Simulation summary

SnGe3O8 in P2 by PBEsol -> calculated min. direct gap 1.635 eV
Li2VNbO6 in Fm-3m, cubic by PBEsol (remark: doubtful) -> direction-averaged hole mass mh (harmonic mean) 1.589 m0
Fe4CoPt2Ni in R3m, rhombohedral by MACE-MPA-0 (machine-learned potential) -> lowest optical phonon frequency at Γ (imaginary shown as negative) 58.01 1/cm
spinel cadmium gallate in Fd-3m, cubic by SevenNet-0+D3(BJ) (machine-learned potential) -> V/N 11.7 Å³ per atom
ordered Cs0.5Rb0.5PbI3 in P4/mmm, tetragonal by PET-OMAD-S (machine-learned potential) -> lowest optical phonon frequency at Γ (imaginary shown as negative) -30.55 1/cm
Li2InSn in P6_3/mmc, hexagonal, at a pressure of 2 GPa by PBEsol -> lattice constant a 4.862 Å, length of lattice vector c 8.443 Å, theoretical density 4.754 g/cc, average nearest-neighbor distance ⟨dNN⟩ 2.798 Å, mean distance d_avg of the 3 nearest atoms from the Sn site 2.807 Å
D023 zirconium trialuminide, (001) plane strained biaxially by -2% by r2SCAN -> N(E) within ~0.2 eV of EF 0.233 states/eV per atom, elastic strain energy 12.29 meV atom⁻¹, average in-plane normal stress (+ tensile, − compressive) -6.021 GPa
Ba3Zr2Te7 in I4/mmm, tetragonal by PBEsol -> theoretical density 5.673 g/cc, average nearest-neighbor distance ⟨dNN⟩ 2.994 Å, lattice constant a 5.562 Å, length of lattice vector c 28.15 Å, first-shell ⟨d⟩ at the Te site 2.819 Å